r2SCAN on r2SCAN+rVV10 geometries run on bare Pt(111) slab, Si atom (in C3H9Si; bonded to 3 C, and to Pt of the surface) of the adsorbed product of the step SiMe3(NMe2) → SiMe3* + NMe2*, adsorbate coverage of 0.94 per nm² (remark: the program warned about the relaxation's electronic state; the product may have lower forms) finished: ground-state partial charge on Si from Bader analysis = 2.63 e, Q_Bader of Si (final state, incl. core-hole charge) = 1.54 e, increase in the adsorbate's Bader electron population with the core hole (an overestimate of the charge transfer) = 1.07
r2SCAN+rVV10 run on rutile TiO2 with 2 Er_Ti and 1 V_O per 16-f.u. cell, most stable configuration found, cell and ions fully relaxed, P1 symmetry, ideal rutile axes (a ≤ b) (remark: not checked against measurements; the rutile cell can't hold a distortion that may lower it; undoped rutile TiO2 comes out much too soft; includes local shifts around the defects) finished: polar displacement parallel to a averaged over titanium sites = 0.048 angstrom, mean polar off-centring of titanium along the b axis = 0.042 angstrom, mean polar displacement Δ_Ti along c = 0.025 angstrom
HISS run on an interstitial O2 molecule in amorphous In-Ga-Zn oxide (In:Ga:Zn = 1:3:2), at a site beside a void where it rests at charge 0 as a triplet O2 molecule, with O bonded to no metal, and O bonded to no metal, Fermi level at the conduction band minimum, against O2 gas (remark: a learned potential made the glass; not checked against measurements, and a related check on crystals missed; without dispersion; one site in one model) finished: charged-state formation energy (q = 0) = 0.92 eV, charged-state formation energy (q = -1) = -0.07 eV, charged-state formation energy (q = -2) = -1.75 eV
r²SCAN run on am-InGaZnO4, O atom (bonded to 3 In and 1 Ga; to 2 In and 1 Ga without the defect; 3.44 Å from the defect) at interstitial H (charge -1; as a hydroxyl; nearest metals Zn at 2.4 Å, Zn at 2.6 Å, In at 2.8 Å, In at 2.8 Å and In at 2.9 Å) (remark: such values missed their lab check; a learned potential made the glass; it may ionize in a larger cell; metals trap two of the electrons, and in HSE06 such forms are almost never as stable as charge +1) finished: ¹⁷O quadrupolar coupling constant C_Q = 2.26 MHz, η (EFG) = 0.83
rev-vdW-DF2//r2SCAN+rVV10 run on W(CO)6/amorphous SiO2 adsorption system, dried surface with strained, exposed silicon and 1.4 free OH per nm², molecular adsorption, coverage 0.69 nm⁻² (remark: the same calculation in r2SCAN+rVV10 missed its lab check; one small patch, and a learned potential made the glass; the surface is metastable, as it has a lower form) finished: electronic adsorption energy ΔE_ads, exothermic negative = -0.52 eV
r2SCAN-D4/SMD//B3LYP-D4 run on the aqueous cleavage of the Zn-O bond of Zn(OH)(H2O)2-OZn(OH)(H2O)2 (a cluster model of an oxide of In, Ga, Zn or Sn, such as IGZO or ITO) by HF2⁻ with NH4⁺, 3 further explicit waters, etchant at 1 mol/L, its parts already together, a path on which the metal first binds the new group (remark: this method missed its lab check; the change with temperature is unreliable; the metal has fewer neighbors than in many solids, so may react far more easily than its film; the metal may hold too few waters; ωB97M-V's barriers on metals are below measured ones; forms with a further bridge, which can be much lower, were left out) finished: log10 k (Eyring, per bond, k in s⁻¹, 80 °C, 1 M preassociated etchant) = 7.5
scalar-relativistic ωB97M-V run on isolated O⁰–Se⁰ atom pair, lowest state found, E(AB) − E(A) − E(B) (remark: not checked against measurements) finished: interaction energy ΔE_int at 1 Å = 34.50 eV, interaction energy ΔE_int at 1.1 Å = 16.61 eV, interaction energy ΔE_int at 1.2 Å = 6.300 eV, interaction energy ΔE_int at 1.3 Å = 0.530 eV, interaction energy ΔE_int at 1.4 Å = -2.525 eV, interaction energy ΔE_int at 1.5 Å = -3.962 eV
ωB97X-D3(BJ) run on gaseous Si(NEt2)(OMe)3⁺, doublet, cation of: (diethylamino)trimethoxysilane finished: q_Hirshfeld(Si) = 0.59 e, Hirshfeld charge of the diethylamido group = 0.58 e, Hirshfeld partial charge of each methoxide ligand = -0.06 e, Hirshfeld spin population on the Si atom = 0.03, Hirshfeld spin on the diethylamide ligand = 0.93, spin population on each methoxido ligand from Hirshfeld analysis = 0.02
ωB97X-D3(BJ) run on gas-phase oxidative addition Ru(chd)(CO)2 + NH3 → RuH(NH2)(chd)(CO)2, chd: 1,3-cyclohexadiene finished: Hirshfeld partial charge on the Ru atom of the first reactant = 0.30 e, internuclear distance of the reacting N–H bond in the second reactant = 1.01 angstrom, Mayer bond order in reactant 2 of the N–H bond involved in the reaction = 1.00, Hirshfeld atomic charge q(N) in the second reactant = -0.33 e
r2SCAN+rVV10 run on B2H6 adsorbed on bare Ta(110), coverage 0.81 per nm², reacted: split into 2 × BH2 (on Ta) and 2 × H (on Ta), 4 B-H bonds opened finished: net Bader charge on the adsorbate's original atoms = -2.89 e, adsorbate-induced work-function shift, Δφ = -0.05 eV
r2SCAN + transition-state theory with r2SCAN vibrations run on zirconium trialuminide (space group I4/mmm), ZrAl3-type (D0_23), 0.2 at.% Zr-rich (remark: this method missed its lab check on diffusion in compounds; a lower path may exist) finished: local Arrhenius slope −kB ∂ln D/∂(1/T) at 300 °C for net-transport, non-tracer D of whole formula units within the basal plane = 2.35 eV, log10 D of whole formula units (D in cm²/s, net transport, not tracer) at 100 °C, perpendicular to the c axis = -35.8, log10 D of whole formula units (D in cm²/s, net transport, not tracer) at 300 °C, perpendicular to the c axis = -24.7, log10 D of whole formula units (D in cm²/s, net transport, not tracer) at 400 °C, perpendicular to the c axis = -21.7, frequency factor for net diffusion of entire formula units perpendicular to the c axis (not tracer diffusion) = 9e-05 cm²/s, ΔV* of the net-transport diffusivity of whole formula units (not tracer), in the basal plane = 0.83 atomic volumes
harmonic transition-state theory on optB88-vdW//rev-vdW-DF2 run on the reaction SiClN(CH3)2* → N(CH3)2* + SiCl* on Si-terminated tetragonal MoSi2(112) (remark: the same calculation in rev-vdW-DF2 missed its lab check on barriers; the surface itself rearranges) finished: common logarithm of the rate constant of the back reaction in s⁻¹ per site, at 300 °C and unit coverages = 10.3